Simulation summary

chemisorbed oxygen on Ni(111) with -2.5% lattice strain by PET-MAD (a learned potential) → adsorption energy E_ads of O at 1/4 monolayer -3.45 eV, differential O adsorption energy from 1/4 to 1/2 ML -2.31 eV, E_ads(O) from 1/2 to 1 ML -0.381 eV, frequency of the oxygen vibration normal to the surface at 1/4 ML coverage 566 cm^-1
Si⁰–Si²⁺–O diffusion pathway for antimony at the interface between (001) silicon and SiO2 (model A, entry 34: Si–Si = 2.38 Å, Si–O–Si = 142°) by HSE06 (CP2K, on a learned potential's structure) → energy difference for the hop (final minus initial) -0.348 eV, migration barrier Em 0.697 eV
O/W(110) after exposure to 1 L of O2 at 350 K by kinetic Monte Carlo on the mean of r²SCAN and BEEF-vdW → O adatom coverage 0.13 ML
B jump across Si(II)-O-Si(IV) bridge no. 21 (bond angle 150°) in model B of the SiO2/Si(001) interface carrying a total charge of +1 by r²SCAN (VASP, relaxed) → formation energy relative to the equally charged host, with the atom's chemical potential taken in crystalline Si 2.08 eV, energy difference for the hop (final minus initial) 0.124 eV